MS-PBEl run on orthorhombic MoN₄W₃ (No. 42) finished: mean density of states in a window of roughly ±0.4 eV centred on E_F = 0.510 states/eV per atom
r²SCAN run on trigonal AgF₃Li₂ (No. 164) finished: electron band mass = 1.18 mₑ
HSE run on tetragonal Mn₂STe (No. 122) (remark: not the ground state) finished: V/N = 27.5 Å³/atom
MACE-MPA-0 (machine-learned potential) run on trigonal BaF₆Mn₂ (No. 162) finished: V/N = 17.7 Å³/atom
GGA-PBEsol run on cubic AuSe₄W₂ (No. 227) finished: V/N = 21.2 Å³/atom
rev-vdW-DF2 run on trigonal Mo₃S₇SnTe (No. 156) finished: ΔE_f = -0.65 eV per atom
MACE-MPA-0 (machine-learned potential) run on arsenic selenide, free-standing 2D crystal (remark: without LO-TO splitting) finished: highest Γ-point phonon frequency = 254 cm^-1
GGA-PBEsol run on orthorhombic lead(II) chloride, +2.25% shear strain between [010] and [100] finished: lowest ω_opt(Γ) (< 0 if imaginary) = 23.82 cm^-1, direction-averaged optical dielectric constant = 5.197, zero-frequency electronic refractive index (directional average) = 2.280 [experiment: unstrained PbCl2 (Pnma): electronic permittivity = 4.5 (square of refractive index), refractive index = 2.199 (298 K)]